Simulation summary

RPBE//rev-vdW-DF2 run on CH₂NH(a) → CH₂N(a) + H(a) on the Si-terminated (111) face of TiSi₂, Strukturbericht C54 (remark: not checked against measurements) finished: ΔE of reaction with adsorbates at infinite separation = 0.39 eV
rev-vdW-DF2 run on reaction Mo((CH3)3CN)Cl* → Mo((CH3)3CN)* + Cl* on Mo(110) (remark: this method puts whole depositions too far uphill; a bond is so stretched that an adsorbate may be little more than its pieces; a ligand is bound by another atom than usual) finished: ΔE of reaction with adsorbates at infinite separation = -0.28 eV
r²SCAN+rVV10 run on Pt(111) (clean surface), reaction Hf(NMe2)4 → C8H23HfN4* + H* (by C-H scission; Hf(NMe2)4 = tetrakis(dimethylamido)hafnium) at a full inhibitor layer of bis(dimethylamino)dimethylsilane (bound by SiMe2(NMe2)2 → SiC6H17N2* + ½ H2; 1.2 per nm²), slab cell with a surface area of 1.67 nm² (remark: not checked against measurements; other bonds change too) finished: reaction energy with the products still adsorbed, referenced to the separated reactants = -1.83 eV
r²SCAN+rVV10 run on amorphous SiO2 with 4.1 OH per nm², reaction Mo(CO)6 → Mo(CO)5* + CO at a full inhibitor layer of butylphosphonic acid (bound by BuPO3H2 + OH* → PC4H10O3* + H2O; 3.4 per nm²), less one molecule per cell,, 1.45 nm² cell (remark: not checked against measurements; one patch of a glass that a learned potential made; the slab has a lower form) finished: reaction energy with the products still adsorbed, referenced to the separated reactants = 0.94 eV, energy of the separated products relative to the separated reactants = 1.09 eV
RPBE//rev-vdW-DF2 run on Ir(C₂H₅)(CO)₃(ads) → Ir(CO)₃(ads) + C₂H₅(ads) on mixed-terminated (Al/Ir) IrAl(110) (remark: this method puts whole depositions too far uphill) finished: ΔE of reaction with adsorbates at infinite separation = -0.18 eV
rev-vdW-DF2 run on dissociation of adsorbed C₂H₅ into adsorbed C₂H₄ and an adsorbed H atom on Si-terminated PtSi(011) (axes b < a < c) (remark: not checked against measurements) finished: ΔE of reaction with adsorbates at infinite separation = -0.13 eV
RPBE//r²SCAN+rVV10 run on Ru(0001) with a terrace F density of 1.0 per nm², etch step *RuO3 + *F → RuO3F(g) (the Ru is an adatom, and takes F from the terrace), A = 1.01 nm² per surface cell (remark: not checked against measurements; other bonds change too; the open-shell product is less sure) finished: ΔE_rxn including desorption of the products = 3.72 eV
rev-vdW-DF2 run on surface reaction SiF₃CH₃_ads → CH₃_ads + SiF₃_ads on NbSi₂(101̄2), Si termination (remark: not checked against measurements) finished: ΔE of reaction with adsorbates at infinite separation = -0.34 eV
r²SCAN+rVV10//rev-vdW-DF2 run on the reaction Ir(Me-amd)* + O* → Ir(CH3NC(CH3)NCH2)* + OH* on Ir(111), Me-amd: N,N'-dimethylacetamidinate (remark: this method puts whole depositions too far uphill) finished: ΔE of reaction with adsorbates at infinite separation = -0.06 eV
RPBE//rev-vdW-DF2 run on elementary step *CH₃NCH₂ → *CH₃NCH + *H on tetragonal-phase MoSi₂(110) with mixed Mo/Si termination (remark: not checked against measurements) finished: ΔE of reaction with adsorbates at infinite separation = -0.05 eV
r²SCAN+rVV10//rev-vdW-DF2 run on carbon-depositing step CHC* → CH* + C* on mixed nitrogen/titanium-terminated TiN(100) (remark: not checked against measurements) finished: ΔE of reaction with adsorbates at infinite separation = 1.58 eV
rev-vdW-DF2//r²SCAN+rVV10 run on bare Cu(111), reaction HfCp2Cl2 → Hf(C5H5)2Cl* + Cl* (HfCp2Cl2 = dichlorobis(cyclopentadienyl)hafnium), 0.88 nm² cell (remark: not checked against measurements) finished: reaction energy with the products still adsorbed, referenced to the separated reactants = -0.37 eV
optB88-vdW//r²SCAN+rVV10 run on H/Si(110) (1 H on each first-layer Si), reaction PH2(tBu) → PH(tBu)* + H* (opening one of the surface's Si-Si bonds; PH2(tBu) = (tert-butyl)phosphine), slab cell with a surface area of 1.25 nm² (remark: not checked against measurements) finished: reaction energy with the products still adsorbed, referenced to the separated reactants = -0.03 eV
HSE06-D3(BJ)//r²SCAN+rVV10 run on native oxide of molybdenum, modeled as amorphous MoO₃ with 4.1 OH per nm², reaction HfCp2Cl2 → Hf(C5H5)2Cl* + Cl* (HfCp2Cl2 = dichlorobis(cyclopentadienyl)hafnium), slab cell with a surface area of 1.46 nm² (remark: not checked against measurements; one patch of a glass that a learned potential made) finished: reaction energy with the products still adsorbed, referenced to the separated reactants = -1.42 eV
RPBE//rev-vdW-DF2 run on the reaction CH3C(CH2)(CH3)NH2* → CH3C(CH)(CH3)NH2* + H* on Rh(111) (remark: not checked against measurements) finished: ΔE of reaction with adsorbates at infinite separation = -0.12 eV
RPBE//rev-vdW-DF2 run on H transfer from adsorbed cyclo[CH₂CH₂CHCHCH] to the Ni(111) surface to form adsorbed cyclopentadiene (remark: not checked against measurements) finished: ΔE of reaction with adsorbates at infinite separation = -0.08 eV
optB88-vdW//r²SCAN+rVV10 run on model native oxide of Cu: Cu₂O(100), bridging OH coverage 5.6 per nm², reaction C3H9OSi* + H2O → C3H10OSi + OH* at a full inhibitor layer of (dimethylamino)trimethylsilane (bound by SiMe3(NMe2) + H* → SiC3H9* + C2H7N; 2.8 per nm²), slab cell with a surface area of 1.43 nm² (remark: r2SCAN+rVV10 missed its lab check on layers' densities and losses; the gaseous product is hardly bound there) finished: reaction energy with the products still adsorbed, referenced to the separated reactants = 0.43 eV
RPBE//rev-vdW-DF2 run on reaction Co(iPr-amd)2* → Co(iPr-amd)* + iPr-amd* on Si-terminated CoSi2(111), iPr-amd: N,N'-diisopropylacetamidinate (remark: this method puts whole depositions too far uphill; may be bound too weakly, as this method favours another spin) finished: ΔE of reaction with adsorbates at infinite separation = -2.97 eV
r²SCAN+rVV10 run on a-HfO₂ with a surface OH coverage of 6.7 per nm², reaction MoO2Cl2 → MoO2Cl* + Cl*, slab cell with a surface area of 1.19 nm² (remark: not checked against measurements; one patch of a glass that a learned potential made; other bonds change too) finished: reaction energy with the products still adsorbed, referenced to the separated reactants = -1.87 eV
r²SCAN+rVV10//rev-vdW-DF2 run on CHNH* → CH* + NH* on Al-terminated γ-TiAl(110) (remark: not checked against measurements; the slab's lower magnetic state isn't used) finished: ΔE of reaction with adsorbates at infinite separation = -1.47 eV
optB88-vdW//rev-vdW-DF2 run on the reaction IrCl(CO)2* → IrCl(CO)* + CO* on Si-terminated IrSi(011) (axes b < a < c) (remark: this method puts whole depositions too far uphill) finished: ΔE of reaction with adsorbates at infinite separation = 0.07 eV
r²SCAN+rVV10 run on otherwise clean Si(001)-(2×1) with a Ge top layer, reaction SiH2* → SiH* + H* (decomposition of an adsorbed fragment; the group's H moves to a surface Ge atom that is bonded to its site) bridging neighbouring atoms of two dimers in one row (Ge and Ge), lateral cell area of 2.36 nm² (remark: not checked against measurements; the reference surface relaxed to a lower form) finished: reaction energy = 0.40 eV, ΔE_r to the product at the lowest-energy site found = -0.28 eV
HSE06-D3(BJ)//r²SCAN+rVV10 run on unpassivated Ge(100) surface, p(2×2) reconstruction with buckled dimers, etch step (*Ge)2(*GeF)GeF → the surface without it + GeF2(g) (GeF2 leaving, with its neighbour's F; once the site has reacted with 1 F2), A = 1.28 nm² per surface cell (remark: r2SCAN+rVV10 missed its lab check on desorption; for the first to leave a perfect terrace) finished: ΔE_rxn including desorption of the products = 3.44 eV, product desorption energy = 1.09 eV
r²SCAN+rVV10//rev-vdW-DF2 run on the reaction cyclo[CH2CH2CH2CH2CH2]* → cyclo[CH2CH2CH2CH2CH]* + H* on Co/Si-terminated CoSi(100) (remark: not checked against measurements; the slab's lower magnetic state isn't used) finished: ΔE of reaction with adsorbates at infinite separation = 0.03 eV
r²SCAN on r²SCAN+rVV10 geometries run on borophosphosilicate glass (Si₂₈B₆P₄O₇₅, B:P:Si = 3:2:14), reaction B-O + HF → B-F + H-O of one molecule with one B-O bond, for one 1.37 Å B–O bond chosen for a low-energy transition state, attacked B bonded to 3 O, leaving O bonded to 1 B and 1 Si with a bond angle of 127° (remark: the same calculation in r2SCAN+rVV10 missed its lab check on reaction energies; the glass is a bond-switching model) finished: ΔE_r with respect to the isolated gas molecule and the empty glass host (exothermic if < 0) = -0.47 eV
optB88-vdW//rev-vdW-DF2 run on reaction between adsorbed Sc(CH₃CH(CH₂)CH₃)Cl₂ and adsorbed atomic hydrogen giving adsorbed ScCl₂ and CH₃CH(CH₃)CH₃ on the (111) surface of Al₃Sc terminated by aluminum and scandium (remark: this method puts whole depositions too far uphill) finished: ΔE of reaction with adsorbates at infinite separation = -0.01 eV
RPBE//rev-vdW-DF2 run on CH₃C(CH₂)N* dissociation to CH₃C(CH)N* + H* on the NiAl(110) surface exposing both Al and Ni (remark: not checked against measurements) finished: ΔE of reaction with adsorbates at infinite separation = 0.21 eV
r²SCAN+rVV10//rev-vdW-DF2 run on CNH(ads) → CN(ads) + H(ads) on Si-terminated tetragonal WSi₂(112) (remark: not checked against measurements; the surface itself rearranges) finished: ΔE of reaction with adsorbates at infinite separation = -0.23 eV
RPBE//rev-vdW-DF2 run on the reaction AlH(N(CH3)2)* → Al(N(CH3)2)* + H* on Al/Co-terminated CoAl(110) (remark: this method puts whole depositions too far uphill) finished: ΔE of reaction with adsorbates at infinite separation = -0.12 eV
rev-vdW-DF2//r²SCAN+rVV10 run on Si₀.₇₅Ge₀.₂₅(001)-(2×1):H, with the reaction site excluded from the H coverage, reaction Cl* + H* → HCl(g) (recombinative desorption) at the two atoms of one dimer (Si-Cl and Si-H), lateral cell area of 2.41 nm² (remark: not checked against measurements; one random arrangement of the alloy) finished: overall reaction energy, products separated = 2.77 eV, reaction energy to the adsorbed products, before desorption = 2.50 eV, desorption energy of the gaseous product = 0.26 eV
rev-vdW-DF2 on r²SCAN+rVV10 geometries run on hydrogen-free a-SiOC containing 9 at.% carbon (Si₄₂C₁₀O₆₄ cell), reaction Si-O + NH3 → Si-NH2 + H-O of one molecule with one Si-O bond, one site selected for a low-lying transition state and product, d(Si–O) = 1.68 Å, ∠Si–O–Si = 125°, attacked Si with 3 O and 1 C neighbors, leaving O with 2 Si (remark: the same calculation in r2SCAN+rVV10 missed its lab check on reaction energies; the glass is a bond-switching model) finished: ΔE_r with respect to the isolated gas molecule and the empty glass host (exothermic if < 0) = -0.77 eV
optB88-vdW//rev-vdW-DF2 run on reaction NiCp(NO)* → Ni(cyclo[CCHCHCHCH])(NO)* + H* on Si-terminated NiSi2(111) (remark: this method puts whole depositions too far uphill) finished: ΔE of reaction with adsorbates at infinite separation = -0.27 eV